{"formula": "(001)-oriented SrVO₃/P4mm-PbZr₀.₅Ti₀.₅O₃/SrVO₃ heterostructure with SrO-terminated electrodes under short-circuit boundary conditions", "case": "17 cation planes thick, ending in (Zr,Ti)O2, ordered alloy, cubic perovskite SrVO3 strained to fit the film, abrupt single-domain model", "xc": "r2SCAN+rVV10", "remark": "not checked against measurements; carriers spilled into the film in r2SCAN+rVV10, so barriers and fields reflect a pinned band edge, not the interface", "out-of-plane polarization at the film center normalized to the bulk value [%]": 81}